[HSE06] Li₃Mg₅SnAs₃ (R3m, rhombohedral): calculated least direct gap = 0.65 eV, calculated band gap with spin-orbit coupling = 0.14 eV, calculated least direct gap with spin-orbit coupling = 0.49 eV
[r2SCAN+rVV10] ordered MoTe₁.₅Se₀.₅ (P-6m2, hexagonal): calculated least direct gap = 0.31 eV, calculated band gap with spin-orbit coupling = 0.24 eV
[HSE06] Cs₃LaAc₂S₆ (C2/m, monoclinic): calculated least direct gap = 3.56 eV, calculated band gap with spin-orbit coupling = 3.42 eV, calculated least direct gap with spin-orbit coupling = 3.47 eV
[HSE06] C₄H₈CuN₄O₈ (C2/c, monoclinic): calculated least direct gap = 4.10 eV
[r2SCAN+rVV10] HgAs (R-3m, rhombohedral): calculated least direct gap = 1.17 eV, calculated band gap with spin-orbit coupling = 0.28 eV, calculated least direct gap with spin-orbit coupling = 1.08 eV
[HSE06] Cs2RbBi2Br9 (P321): calculated least direct gap = 3.25 eV, calculated band gap with spin-orbit coupling = 2.30 eV, calculated least direct gap with spin-orbit coupling = 2.50 eV
[r2SCAN+rVV10] NaTl₃Ce₂Se₆ (C2/m, monoclinic): calculated least direct gap = 0.63 eV, calculated band gap with spin-orbit coupling = 0.56 eV
[HSE06] RaLa₂Br₈ (C2/m, monoclinic): calculated least direct gap = 4.55 eV, calculated band gap with spin-orbit coupling = 4.42 eV, calculated least direct gap with spin-orbit coupling = 4.42 eV